Computed values

amorphous In2O3, In atom (bonded to 4 O; 2.94 Å from the defect) at interstitial H (charge +1; as a hydroxyl; nearest metals In at 2.4 Å, In at 2.7 Å, In at 2.8 Å, In at 2.9 Å and In at 3.7 Å) by r2SCAN (remark: such values missed their lab check, which had only other elements; a learned potential made the glass) -> ¹¹⁵In NMR quadrupolar coupling parameter C_Q 224 MHz, quadrupolar asymmetry parameter ηQ 0.16
gallium zinc oxide (amorphous, 5 Ga per 1 Zn), O atom (bonded to 2 Ga and 1 Zn; 2.60 Å from the defect) at interstitial H (charge +1; as a hydroxyl; nearest metals Ga at 2.4 Å, Ga at 2.5 Å, Ga at 2.9 Å, Ga at 3.1 Å and Zn at 3.3 Å) by r2SCAN (remark: such values missed their lab check; a learned potential made the glass) -> C_Q (e²qQ/h) of ¹⁷O 4.79 MHz, quadrupolar asymmetry parameter ηQ 0.55